First-principles data

[r²SCAN+D3] zinc-blende GaAs in F-43m (remark: of the electrons alone, at long wavelengths): refr. index = 3.38, birefringence = 0.000 [observed: refractive index = 3.6 (zincblende, single crystal, n0)]